Calculated properties

Crystal, Space group, System, Theory, Softest optical mode frequency at q = 0 (negative if unstable) [cm^-1], Average high-frequency dielectric constant, Isotropically averaged refractive index n(λ → ∞)
Ag2ScF5, Immm, P = 1.5 GPa, r2SCAN, 73.73, 2.861, 1.691